Computed values

Calculations on a vacant molybdenum site in free-standing monolayer MoS2 (2H polytype) with both in-plane lattice constants expanded by 4% with HSE06 (remark: not checked against measurements) yield an E^f[D^0] with bcc Mo as the Mo reservoir of 6.47 eV, a neutral-state formation energy at the Mo-rich chemical potential limit of 6.47 eV and a neutral-state formation energy at the S-rich chemical potential limit of 3.69 eV.